Simulation summary

| Crystal | Space group | Case | Functional | Remark | Result |
|---|---|---|---|---|---|
| Zn2MgSeTe2 | #156 | +3.6% uniaxial strain along [0001] | SCAN0 | - | theoretical direct gap Eg,dir 2.188 eV |
| In4AlP4Sb | R3m | - | PET-OMat-S (machine-learned potential) | without LO-TO splitting | highest optical phonon frequency at Γ 413 1/cm |
| Li2BaTe2 | P-3m1 | - | PET-OMat-S+D3(BJ) (machine-learned potential) | - | average volume per atom 30.0 Å³/atom |
| SnHgCu2TeSe3 | #8 | - | DFT-PBEsol | - | average volume per atom 25.4 Å³/atom |
| Ca3NF3 | #221 | - | TASK | - | harmonic mean of the directional hole effective masses 0.749 m₀ |
| CdPb4STe4 | #166 | - | DFT-HSE06 | - | lowest Γ-point phonon frequency excluding acoustic modes (imaginary reported as negative) 23.18 1/cm |
| Bi2K2O5 | #1 | - | DFT-r2SCAN | - | average volume per atom 19.5 Å³/atom |
| Ru2SrGeAs | #107 | +3% biaxial strain in the (001) plane, other dimensions held | DFT-PBEsol | - | electronic density of states near the Fermi level (within about 0.2 eV) 0.487 states/eV per atom; E_strain 28.24 meV/atom; average in-plane stress (tensile positive) 7.654 GPa |